First-principles data

formula & space group & theory & density [g/cm³] & energy above competing phases [meV/atom] & cohesive energy [eV/atom] & states at Fermi level [per eV per atom] \\
\hline
TaNi3 & Pmma & r2SCAN & 12.35 & 7 & 5.81 & 0.48 \\